compound & space group & case & functional & remark & result \\
\hline
ZrNbMoIr & F-43m & - & SCAN & - & D(E) averaged from about 0.2 eV below to about 0.2 eV above EF 0.379 states/eV per atom; average band velocity magnitude at EF 3.838 10⁵ m/s \\
SrY2O4 (strontium yttrium oxide) & Fd-3m & - & GAM & - & formation energy -2.95 eV/atom \\
scheelite-type yttrium orthovanadate & I4_1/a & - & LDA & - & maximum zone-centre phonon frequency ω_max of the modelled cell 849.2 cm-1 \\
HgPbSSe & P6_3mc & - & LDA & - & average volume per atom 30.3 Å^3/atom \\
ordered In0.5Ga0.25Al0.25P & Cm & - & r2SCAN & - & maximum zone-centre phonon frequency ω_max of the modelled cell 423.8 cm-1 \\
Cd3Pt6CoNi2 & C2/m & - & HSE03 & - & calculated band-gap energy 0.00 eV \\
MgGa5O8 & F-43m & - & r2SCAN & - & D(E) averaged from about 0.4 eV below to about 0.4 eV above EF 0.083 states/eV per atom \\
TiPdSi & F-43m & - & r2SCAN & - & density 6.060 g/cm^3; average nearest-neighbour interatomic distance 2.532 Å; a-axis length 5.847 Å; average distance from the Si site to its 4 nearest neighbors 2.532 Å \\
CuNb2Sb3 & P-4m2 & - & HSE06 & - & D(E) averaged from about 0.2 eV below to about 0.2 eV above EF 0.444 states/eV per atom \\
Mo2AlC & R-3m & - & LDA & - & formation energy -0.14 eV/atom \\
CoAlSi & P2_1/m & - & r2SCAN-L & doubtful: it includes the strain energy of another functional's geometry & formation energy -0.37 eV/atom \\
SrO3 & Aea2 & with the lattice vectors of CaO3 & HSE06 & - & average nearest-neighbour interatomic distance 1.663 Å; average distance from the Sr site to its 12 nearest neighbors 2.659 Å \\
Zn4O3S & I-42m & - & r2SCAN+D3(BJ) & without LO-TO splitting & highest-frequency Γ mode without LO–TO splitting 509 cm-1 \\
Bi2Se3 (bismuth(III) selenide) & P2_1/m & -4.5% biaxial strain parallel to (100) & PET-MAD-S 1.6 (machine-learned potential) & - & E_strained − E_unstrained 24.01 meV atom⁻¹; avg. in-plane stress (+ = tension) -2.687 GPa \\
Mo6IrAl & Pm-3 & - & r2SCAN+SOC & doubtful & D(E) averaged from about 0.2 eV below to about 0.2 eV above EF 1.001 states/eV per atom \\
In2GaAs2Sb & P-3m1 & +1.12% shear deformation between [0001] and [1-100] & HSE06 & - & D(E) averaged from about 0.2 eV below to about 0.2 eV above EF 0.435 states/eV per atom \\